Calculations on the reaction O-[C4H12NSi]* + Hf(MeCp)2Me2 → O-Hf(MeCp)2Me* + [C4H12NSi]Me (Hf(MeCp)2Me2 = dimethylbis(methylcyclopentadienyl)hafnium) at a full inhibitor layer of bis(dimethylamino)dimethylsilane (bound by SiMe2(NMe2)2 + H* → SiC4H12N* + C2H7N; 2.1 per nm²) on OH-terminated amorphous SiO₂ (4.1 OH nm⁻²) (1.45 nm² supercell, gas pressure 10 Pa) with transition-state theory on rev-vdW-DF2//r²SCAN+rVV10 (remark: not checked against measurements; a higher saddle may lie on the way; from a constrained structure, not a true saddle; one patch of a glass that a learned potential made; the slab has a lower form; with estimated vibrations) yield a log10 of the net turnover frequency in s⁻¹ at 150 °C, neglecting competing reactions of -26.9, a log10 of the net turnover frequency in s⁻¹ at 250 °C, neglecting competing reactions of -22.4 and a log10 of the net turnover frequency in s⁻¹ at 350 °C, neglecting competing reactions of -19.3.
Calculations on the reaction [C6H17N2Si]* + HfCp(OMe)3 → OMe* + [C6H17N2Si]Hf(C5H5)(OMe)2* (HfCp(OMe)3 = (cyclopentadienyl)trimethoxohafnium) at a full inhibitor layer of bis(dimethylamino)dimethylsilane (bound by SiMe2(NMe2)2 → SiC6H17N2* + ½ H2; 1.9 per nm²) on clean (0001) facet of Ru (1.57 nm² supercell, gas pressure 10 Pa) with transition-state theory on r²SCAN+rVV10 (remark: not checked against measurements; from a constrained structure, not a true saddle; the final products' energy is unknown; with estimated vibrations) yield a log10 of the net turnover frequency in s⁻¹ at 150 °C, neglecting competing reactions of -27.1, a log10 of the net turnover frequency in s⁻¹ at 250 °C, neglecting competing reactions of -23.1 and a log10 of the net turnover frequency in s⁻¹ at 350 °C, neglecting competing reactions of -20.3.
With transition-state theory on optB88-vdW//r²SCAN+rVV10, we obtain for the reaction RuO4 → RuO4* (in which the surface's N-Si bond parts) on amorphous Si₃N₄ bearing 4.3 fluorine atoms and 4.3 NH groups per square nanometer (1.16 nm² supercell, gas pressure 10 Pa) (remark: r2SCAN+rVV10 missed its lab check on sticking probabilities; its edge-sharing tetrahedra may be unusually reactive; one patch of a glass that a learned potential made; the product can fall back, so it assumes a further step that takes 1 s; the slab has a lower form; with estimated vibrations) a log10 of the net turnover frequency in s⁻¹ at 150 °C, neglecting competing reactions of -11.7, a log10 of the net turnover frequency in s⁻¹ at 250 °C, neglecting competing reactions of -12.0, a log10 of the net turnover frequency in s⁻¹ at 350 °C, neglecting competing reactions of -12.2 and a log10 of the net turnover frequency in s⁻¹ at 450 °C, neglecting competing reactions of -12.3.
Calculations on the reaction O-H* + MoO2Cl2 → O-MoO2Cl* + HCl at a full inhibitor layer of pivalic acid (bound by tBuCOOH + OH* → C5H9O2* + H2O; 3.6 per nm²), less one molecule per cell, on OH-terminated amorphous Al₂O₃ (7.2 OH nm⁻²) (1.11 nm² supercell, gas pressure 10 Pa) with transition-state theory on optB88-vdW//r²SCAN+rVV10 (remark: not checked against measurements; from a constrained structure, not a true saddle; one patch of a glass that a learned potential made; the slab has a lower form; the true top may be higher; with estimated vibrations) yield a log10 of the net turnover frequency in s⁻¹ at 250 °C, neglecting competing reactions of 0.4, a log10 of the net turnover frequency in s⁻¹ at 400 °C, neglecting competing reactions of 0.3 and a log10 of the net turnover frequency in s⁻¹ at 550 °C, neglecting competing reactions of 0.2.